amorphous InGaZnO4 (cooled at 270 K/ps), Zn atom (bonded to 4 O; 3.24 Å from the defect) at interstitial H (charge -1; as a hydroxyl; nearest metals Zn at 2.4 Å, Zn at 2.5 Å, Ga at 2.5 Å, Zn at 2.9 Å and Zn at 3.1 Å) | HSE06 on r²SCAN geometries (remark: such values missed their lab check; a learned potential made the glass; metals trap two of the electrons, and in HSE06 such forms are almost never as stable as charge +1) | ⁶⁷Zn NQCC (C_Q) 18.2 MHz